Simulation summary

GGA-PBEsol gives GaBNP (P-6m2, #187) a computed direct gap Eg,dir of 0.888 eV.
revPBE predicts that CuAu-I ordered In0.5Ga0.5As has a bulk modulus B of 50 GPa.
PW91 gives orthorhombic NiSi (Pnma, #62) a DOS within ~0.2 eV of EF of 0.289 states/eV per atom.
PBEsol+D3(BJ) gives ordered In0.25Al0.75P0.5As0.5 (Fmm2, #42) a computed band gap of 1.21 eV.
DFT-LDA gives SnSSe (P3m1, #156) (P3m1 atomic arrangement with 20% mixed pairs) (remark: doubtful: it includes the strain energy of another functional's geometry) a formation energy from the elements of -0.39 eV atom⁻¹.
GGA-PBEsol predicts that PtCu6 (R-3m) (-3% biaxial strain in the (0001) plane, other dimensions held) has a DOS within ~0.2 eV of EF of 0.311 states/eV per atom, an energy difference ΔE with respect to the unstrained lattice of 34.52 meV per atom and an avg. in-plane stress (+ = tension) of -16.27 GPa.
PBE+U predicts that TmEu2Pt2Ga9 intermetallic (Immm, #71) has a lattice parameter a of 4.344 angstrom, a lattice constant b of 10.04 angstrom and a lattice constant c of 12.71 angstrom.
DFT-LDA gives ordered GeS0.5Se0.5 (Pmn21, #31) a V/N of 20.6 Å3/atom.